First-principles data

Crystal	Space group	Method	Remark	Result
Ba4H4Se4I3Br	Cm	r2SCAN	-	volumetric mass density 3.973 g/cm3; mean distance to the closest neighbouring atom 2.383 Å; lattice parameter a 23.57 Å; unit-cell edge length b 5.455 Å; length of lattice vector c 9.416 Å; lattice angle β of the conventional cell 113.4 degrees
tetragonal CuRhCoMo	I-4m2, no. 119	r2SCAN	-	volumetric mass density 10.54 g/cm3; mean distance to the closest neighbouring atom 2.596 Å; Rh–neighbour distance averaged over the 12 closest atoms 2.617 Å; Co–neighbour distance averaged over the 12 closest atoms 2.617 Å
orthorhombic NiPt6Fe2	Fmmm, no. 69	PBEsol	-	volumetric mass density 17.83 g/cm3; mean distance to the closest neighbouring atom 2.595 Å; lattice parameter a 3.849 Å; unit-cell edge length b 11.23 Å; length of lattice vector c 11.56 Å; Fe–neighbour distance averaged over the 12 closest atoms 2.654 Å
triclinic Pd4Ge4Se3S	P1, no. 1	r2SCAN	-	volumetric mass density 7.416 g/cm3; mean distance to the closest neighbouring atom 2.436 Å; lattice parameter a 5.997 Å; unit-cell edge length b 6.028 Å; length of lattice vector c 6.103 Å; S–neighbour distance averaged over the 4 closest atoms 2.493 Å
triclinic Sn4AuAg5Sb4	P-1, no. 2	PBEsol	doubtful: the cells may differ in a second way, such as a distortion that only some of them made, so their differences needn't come from the stated change	volumetric mass density 8.601 g/cm3; mean distance to the closest neighbouring atom 2.781 Å; lattice parameter a 6.819 Å; unit-cell edge length b 6.868 Å; length of lattice vector c 7.792 Å
HfTiRu6C	F-43m	r2SCAN	-	volumetric mass density 11.41 g/cm3; mean distance to the closest neighbouring atom 2.205 Å; lattice parameter a 7.894 Å; Hf–neighbour distance averaged over the 12 closest atoms 2.792 Å; Ti–neighbour distance averaged over the 12 closest atoms 2.792 Å
orthorhombic PdBa2Te	Imma, no. 74	HSE06	-	volumetric mass density 5.288 g/cm3; mean distance to the closest neighbouring atom 3.382 Å; lattice parameter a 9.657 Å; unit-cell edge length b 13.67 Å; length of lattice vector c 9.682 Å; Te–neighbour distance averaged over the 6 closest atoms 3.453 Å
monoclinic Co2LuY3Mg3	Pm, no. 6	r2SCAN	-	volumetric mass density 4.970 g/cm3; mean distance to the closest neighbouring atom 2.744 Å; lattice parameter a 7.507 Å; unit-cell edge length b 3.670 Å; length of lattice vector c 8.173 Å; lattice angle β of the conventional cell 110.2 degrees
orthorhombic TiCl2I	Cmcm, no. 63	rev-vdW-DF2	-	volumetric mass density 3.630 g/cm3; mean distance to the closest neighbouring atom 2.501 Å; lattice parameter a 10.91 Å; unit-cell edge length b 7.047 Å; length of lattice vector c 5.847 Å; Cl–neighbour distance averaged over the 2 closest atoms 2.411 Å
triclinic Hg2MgCaAs2	P1, no. 1	PBEsol	-	volumetric mass density 7.152 g/cm3; mean distance to the closest neighbouring atom 2.732 Å; Ca–neighbour distance averaged over the 9 closest atoms 3.130 Å; Mg–neighbour distance averaged over the 9 closest atoms 3.127 Å
orthorhombic Pt5Nb2Ta2	Immm, no. 71	r2SCAN	-	volumetric mass density 17.23 g/cm3; mean distance to the closest neighbouring atom 2.783 Å; lattice parameter a 3.848 Å; unit-cell edge length b 8.698 Å; length of lattice vector c 8.772 Å; Ta–neighbour distance averaged over the 12 closest atoms 2.864 Å
monoclinic Al5InSb2As4	Pm, no. 6	r2SCAN	-	volumetric mass density 4.243 g/cm3; mean distance to the closest neighbouring atom 2.515 Å; lattice parameter a 7.234 Å; unit-cell edge length b 4.185 Å; length of lattice vector c 10.25 Å; lattice angle β of the conventional cell 90.10 degrees
Sn3SiO8	P2/m	r2SCAN	-	volumetric mass density 6.464 g/cm3; mean distance to the closest neighbouring atom 1.936 Å; lattice parameter a 4.593 Å; unit-cell edge length b 3.087 Å; length of lattice vector c 9.281 Å; lattice angle β of the conventional cell 91.12 degrees
Rb2SrZn2Se2S2	Cm	r2SCAN	-	volumetric mass density 4.006 g/cm3; mean distance to the closest neighbouring atom 2.677 Å; lattice parameter a 16.07 Å; unit-cell edge length b 4.153 Å; length of lattice vector c 8.138 Å; lattice angle β of the conventional cell 111.0 degrees
cubic Zr6Sc2SO	Fm-3m, no. 225	r2SCAN	-	volumetric mass density 5.414 g/cm3; mean distance to the closest neighbouring atom 2.474 Å; lattice parameter a 9.438 Å; O–neighbour distance averaged over the 6 closest atoms 2.223 Å; S–neighbour distance averaged over the 6 closest atoms 2.496 Å
triclinic Al2In2CaSrTeSe7	P1, no. 1	HSE06	-	volumetric mass density 4.489 g/cm3; mean distance to the closest neighbouring atom 2.558 Å; lattice parameter a 6.624 Å; unit-cell edge length b 7.796 Å; length of lattice vector c 7.821 Å; Te–neighbour distance averaged over the 2 closest atoms 2.693 Å
cubic GaAl3As4	P-43m, no. 215	r2SCAN	-	volumetric mass density 4.093 g/cm3; mean distance to the closest neighbouring atom 2.456 Å; lattice parameter a 5.674 Å; As–neighbour distance averaged over the 4 closest atoms 2.457 Å
orthorhombic Bi4Pt2RbCs3	Amm2, no. 38	HSE06	-	volumetric mass density 6.851 g/cm3; mean distance to the closest neighbouring atom 3.109 Å; lattice parameter a 7.131 Å; unit-cell edge length b 7.809 Å; length of lattice vector c 14.89 Å; Cs–neighbour distance averaged over the 2 closest atoms 3.756 Å
monoclinic Al2Ag2SO3	C2, no. 5	PBEsol	-	volumetric mass density 5.084 g/cm3; mean distance to the closest neighbouring atom 1.984 Å; lattice parameter a 9.526 Å; unit-cell edge length b 4.939 Å; length of lattice vector c 5.499 Å; lattice angle β of the conventional cell 118.0 degrees
BaSrCa2Zn2N4	Amm2	HSE06	-	volumetric mass density 4.359 g/cm3; mean distance to the closest neighbouring atom 2.082 Å; lattice parameter a 5.426 Å; unit-cell edge length b 5.434 Å; length of lattice vector c 12.71 Å; Sr–neighbour distance averaged over the 5 closest atoms 2.671 Å
Sr4Cu4Si7Ge	Cm	PBEsol	-	volumetric mass density 4.832 g/cm3; mean distance to the closest neighbouring atom 2.586 Å; lattice parameter a 8.567 Å; unit-cell edge length b 8.052 Å; length of lattice vector c 8.969 Å; lattice angle β of the conventional cell 103.9 degrees
monoclinic Ga4InAlSeS5	Cm, no. 8	HSE06+D3	-	volumetric mass density 3.892 g/cm3; mean distance to the closest neighbouring atom 2.341 Å; lattice parameter a 19.01 Å; unit-cell edge length b 3.662 Å; length of lattice vector c 9.128 Å; lattice angle β of the conventional cell 117.6 degrees
orthorhombic Zn5MnHf6	Immm, no. 71	r2SCAN	-	volumetric mass density 11.61 g/cm3; mean distance to the closest neighbouring atom 2.784 Å; lattice parameter a 4.614 Å; unit-cell edge length b 6.537 Å; length of lattice vector c 13.78 Å; Hf–neighbour distance averaged over the 14 closest atoms 3.011 Å
Hf5Te4Se4	C2/m	r2SCAN	-	volumetric mass density 8.530 g/cm3; mean distance to the closest neighbouring atom 2.747 Å; lattice parameter a 12.90 Å; unit-cell edge length b 7.695 Å; length of lattice vector c 9.182 Å; lattice angle β of the conventional cell 132.8 degrees